Computed values

## silver aluminum telluride in Pmc2_1, #26
r²SCAN results
magnetic moment: 0.00 μ_B/atom

## LiTi(HF2)F4 in C2/c
HSEsol results
magnetic moment: 0.00 μ_B/atom

## NiCo2S6 in Pbca
r²SCAN results
remark: the magnetic order is undecided
magnetic moment: 0.22 μ_B/atom

## Al4Si3 in P4/mmm, #123
r²SCAN results
magnetic moment: 0.00 μ_B/atom